Computed values

Q: What does r²SCAN+rVV10 give for a cluster of 2 titanium atoms on a silanized, (101)-oriented α-cristobalite SiO$_2$ substrate with 2.4 trimethylsilyloxy and 2.4 OH groups per square nanometre (energetically best mounded or standing shape) (remark: may include a change of the surface itself; an atom lies within the surface)?
A: The shortest Ti-Ti distance within the cluster is 1.94 Å, the shortest distance to a surface H atom is 2.20 Å, the net Bader charge on the cluster is 0.52 e, the net Hirshfeld spin moment on the cluster is 1.8 μB and the adhesion energy against the free cluster frozen in this shape (positive if bound) is 1.45 eV.